Computed values

Calculations on gaseous AcOtBu (name: tert-butyl acetate) with G0W0@ωB97X-D3(BJ)//ωB97X-D3(BJ) yield a binding energy of occupied level 13, counted from the highest, with levels of like energy grouped of 16.2 eV, a binding energy of occupied level 14, counted from the highest, with levels of like energy grouped of 16.2 eV, a binding energy of occupied level 15, counted from the highest, with levels of like energy grouped of 16.7 eV and a binding energy of occupied level 16, counted from the highest, with levels of like energy grouped of 17.6 eV.
Calculations on the Hf-O pair (Hf_Si–O_i) in beta-N4Si3 (P63/m) (net magnetization 0 μB (q = 0), 1 μB (q = -1)) with HSE06 (remark: a lower electronic state was found; one charge is never the lowest (negative U); the carrier changes its orbital on the way; one vibration describes it poorly; such barriers missed their lab check, and real ones can be far lower) yield a non-radiative electron-capture barrier by Marcus theory, starting from charge state 0 of 0.01 eV, a classical activation energy for hole capture at charge -1, from the CC diagram of 0.00 eV and a Marcus barrier height for hole trapping at the defect with charge -1 of 0.00 eV.
With PBEsol ΔSCF on r2SCAN+rVV10 geometries, we obtain for a surface Si atom (bonded to N and 2 Si, and to F of the adsorbate; 1.6 Å below the adsorbate-free surface's top heavy atom) beside reacted XeF2 (split into Xe (with no bond to the surface) and 2 × F (on Si)) on (NH2 + H)/Si(100)-(2×1) (one pair per dimer, all NH2 on one side of the row) (adsorbed at a surface density of 0.85 × 10¹⁴ per cm²) (remark: its lab check passed, but had no case like this; other products may be lower) a BE(Si 2p3/2) relative to E_vac of the surface prior to adsorption (single-line experimental calibration) of 104.82 eV and a ΔE_B(Si 2p3/2) relative to the substrate line of 1.43 eV.
Calculations on the band of the symmetric La-O stretch of OH bonded to Hf and two La (mixed with the antisymmetric La-O stretch of O bonded to Hf and three La; skeletal bend at Hf bonded to two Cl and four O; one mode per cell) at the reacting site after the step O-HfCl3* + H2O → O-HfCl2(OH)* + HCl (earlier: HfCl4 binds at O-H and loses Cl as HCl) on hydroxylated hexagonal La2O3(0001), with 10.0 OH per nm² (1.2 nm² cell) with PBEsol (remark: such values missed their lab check in r2SCAN+rVV10; one of several forms of this termination; the product may have lower forms; less sure, as it couples to atoms that were held) yield a harmonic frequency ω of 312 cm-1.